First-principles data

Within r²SCAN, Sr2LaVO6 [#36] is found to have a density of 4.67 g/cm³, an energy above competing phases of 3 meV/atom and a cohesive energy of 6.17 eV/atom. FeGe2S5 [#20] was studied in r²SCAN, where its largest atomic moment equals 3.16 μB, its magnetisation equals 0.00 T and its lead of parallel spins over the best other order equals -187 meV per magnetic atom. Within r²SCAN, AgBiO2 [#15] is found to have a density of 7.58 g/cm³, an energy above competing phases of 66 meV/atom and a cohesive energy of 3.51 eV/atom. RbAgHgTe2 [#62] was studied in r2SCAN+rVV10, where its density equals 6.88 g/cm³, its energy above competing phases equals -3 meV/atom and its cohesive energy equals 2.49 eV/atom. Cs3Ag4C16F7 [Pm] was studied in r2SCAN+rVV10, where its volume equals 14.5 Å³/atom. Ba2MnCrO6 [#225] was studied in r2SCAN+U, where its magnetic moment equals 0.10 μB/atom. Rb4Cr3Cl10 [I4/mmm] was studied in r2SCAN+U+rVV10, where its density equals 3.23 g/cm³, its energy above competing phases equals 3 meV/atom and its states at Fermi level equals 0.13 per eV per atom. Within r²SCAN, Zr4MnN2 [#139] is found to have a formation energy of -1.12 eV/atom. Within r²SCAN, Co2IrPd2 [Immm] is found to have a magnetic moment of 1.11 μB/atom. Within HSE, Cs2ReCl4F2 [#12] is found to have a computed least direct gap of 3.00 eV. Pt2Ag2Au5In3 [P4/mmm] was studied in r²SCAN, where its formation energy equals -0.21 eV/atom. Within r²SCAN, CdIn2Te2Se2 [#5] is found to have a volume of 33.0 Å³/atom. Within r²SCAN, Mg2TaN3 [#144] is found to have a density of 7.23 g/cm³ and a cohesive energy of 5.60 eV/atom. Within r²SCAN, LiAlPoTe [#24] is found to have an electronic permittivity by r2SCAN of 6.19. TaOF3 [Cmcm] was studied in GGA-PBE, where its density equals 5.40 g/cm³, its energy above competing phases equals -23 meV/atom and its cohesive energy equals 6.12 eV/atom. Co3F10 [P-1] was studied in r2SCAN+U, where its density equals 3.71 g/cm³ and its energy above competing phases equals 32 meV/atom. Within GGA-PBE, PrP [#225] (remark: 4f moments left out) is found to have a magnetic moment of 0.00 μB/atom. Na3BO3 [#2] was studied in r²SCAN, where its formation energy equals -2.12 eV/atom. Within r2SCAN+rVV10, K4BeP2 [#139] is found to have a computed least direct gap of 1.05 eV. Na2Ba2(CO3)3 [#38] was studied in r²SCAN, where its formation energy equals -2.20 eV/atom. Within r2SCAN+rVV10, Cs2MgNiH6 [#139] is found to have a magnetic moment of 0.00 μB/atom. BaHgO2 [P-31m] was studied in G0W0 with spin-orbit coupling, where its computed band gap equals 3.75 eV. Ba2ZnN2 [#139] was studied in HSE, where its magnetic moment equals 0.00 μB/atom. Within r2SCAN+U, KCrVF6 [#119] is found to have a volume of 14.7 Å³/atom. Within r2SCAN+rVV10, Mn3FeTe4 [#121] is found to have a density of 5.05 g/cm³, an energy above competing phases of 70 meV/atom and a cohesive energy of 3.54 eV/atom. Within GGA-PBE, Ba3MgS4 [#217] is found to have a density of 4.27 g/cm³, an energy above competing phases of 166 meV/atom and a cohesive energy of 4.22 eV/atom. PdSb2O6 [#136] was studied in r²SCAN, where its computed band gap equals 0.09 eV. BaGe3P2S4 [#1] was studied in r2SCAN+rVV10, where its density equals 3.88 g/cm³, its energy above competing phases equals 126 meV/atom and its cohesive energy equals 4.02 eV/atom. Within HSE, Li5Si [#191] is found to have a density of 1.13 g/cm³. bcc Bi was studied in r2SCAN+rVV10, where its magnetic moment equals 0.00 μB/atom. Within r2SCAN+U, NiAl2GeO6 [#146] is found to have a computed least direct gap of 4.32 eV. Cu3Sb [Fm-3m] was studied in the RPA on formation and cohesion (on PBEsol's orbitals), where its formation energy by the RPA equals 0.13 eV per atom and its cohesive energy by the RPA equals 2.97 eV per atom. When Cu3Sb (phase not stated) is measured, the formation enthalpy is -2.5 kcal/mol (298 K).